Computed values

Within r²SCAN+SOC, Y$_{2}$Sb (P4/nmm, No. 129) is found to have a formation energy of -0.99 eV per atom. Within r2SCAN, Ta$_{4}$AgPd$_{5}$ (Cmmm, No. 65) is found to have a formation energy of -0.17 eV per atom.